| Crystal | Space group | Case | Functional | Remark | Result |
|---|---|---|---|---|---|
| C3BrN | P2_1/m | - | r2SCAN+D3(BJ) | - | average volume per atom 18.6 Å³ per atom |
| BaAg2Br8 | I422 | - | optB88-vdW | - | average volume per atom 32.9 Å³ per atom |
| Ga4P3N | Cm | - | DFT-r2SCAN | - | G_Hill 60.69 GPa; modulus of elasticity (Hill average) 151.1 GPa; highest Γ-point phonon frequency of the simulation cell 520.7 cm⁻¹; formation energy referenced to the P63mc phases of GaN and GaP 178.8 meV atom⁻¹; Poisson's ratio from the Hill-averaged bulk and shear moduli 0.245; calculated Vickers hardness (empirical relation) 9.165 GPa |
| PtPdSn | C2/m | - | DFT-r2SCAN | without LO-TO splitting | maximum zone-center phonon frequency (no LO-TO splitting) 169 cm⁻¹ |
| CS14 | R-3m | 3 GPa | HSE06+D3 | - | lowest q = 0 optical phonon frequency ν_opt (minus sign if imaginary) 32.66 cm⁻¹ |
| LiSr2AgP2 | P-6m2 | - | r2SCAN+D4 | - | harmonic mean of the directional hole effective masses 0.172 m₀ |
| Pb4Se3Te | Imm2 | - | DFT-PBEsol | without LO-TO splitting | maximum zone-center phonon frequency (no LO-TO splitting) 130 cm⁻¹ |
| ZrNiSi2 | P4mm | - | DFT-r2SCAN | - | phonon resistivity ρ_ph perpendicular to c at T = 300 K 21.46 uOhm cm; phonon-limited electrical resistivity ρ_c at 300 K 36.25 uOhm cm; dimensionless electron–phonon coupling λ_el-ph 0.565; electron mean free path at 300 K 6.800 nm |